## GeK2S4Zn (C2/c, No. 15)
HSE06 results
computed least direct gap: 4.08 eV
density: 2.58 g/cm³
energy above competing phases: 20 meV/atom

## Hf6N15Sc8Zn (R3m, No. 160)
r²SCAN, from the optical spectrum results
plasma energy of the free electrons: 4.38 eV

## C3Si (P42/nmc, No. 137)
r²SCAN results
magnetic moment: 0.0 μB/atom

## Al2CN2W (P3m1, No. 156)
GGA-PBEsol results
bulk modulus: 250 GPa